Calculated properties

r²SCAN run on Co2AlSi2 (P-3m1, trigonal), substitutional arsenic impurity at the aluminum site, substitution level 1/6 finished: lattice constant a = 3.896 Å, cell parameter along the c axis = 4.592 Å, ⟨d⟩ from the doped site to its 6 NNs = 2.315 Å, change in cell volume per atom = 0.300 %
r²SCAN run on MnPdP (P31m, trigonal) finished: lattice constant a = 6.153 Å, cell parameter along the c axis = 3.723 Å
r²SCAN run on MgGa2Te4 (I-4, tetragonal), substitutional bromine impurity at the tellurium site, substitution level 1/20 finished: lattice constant a = 6.173 Å, cell parameter along the c axis = 12.02 Å, ⟨d⟩ from the doped site to its 3 NNs = 2.756 Å, change in cell volume per atom = 0.146 %
r²SCAN run on Sc6Ru5Co (Immm, orthorhombic) finished: lattice constant a = 4.497 Å, length of lattice vector b = 6.369 Å, cell parameter along the c axis = 13.47 Å, ρ_calc = 7.181 g/cm³, mean nearest-neighbour distance = 2.742 Å, closest atom–atom distance = 2.728 Å
r²SCAN run on hexagonal InGaO3 (P63/mmc), Rh substituting for In, 1 in 6 finished: lattice constant a = 3.310 Å, cell parameter along the c axis = 12.01 Å, ⟨d⟩ from the doped site to its 6 NNs = 2.068 Å, change in cell volume per atom = -1.653 %
r²SCAN run on A15 Nb3Ge (Pm-3n), Pt substituting for Ge, 1 in 8 finished: lattice constant a = 5.147 Å, ⟨d⟩ from the doped site to its 12 NNs = 2.903 Å, change in cell volume per atom = 0.159 %
r²SCAN run on InGa6As7 (I-4m2, tetragonal) finished: lattice constant a = 4.045 Å, cell parameter along the c axis = 40.24 Å
r²SCAN run on K2NaLiTe2 (P-4m2, tetragonal) finished: lattice constant a = 4.956 Å, cell parameter along the c axis = 7.999 Å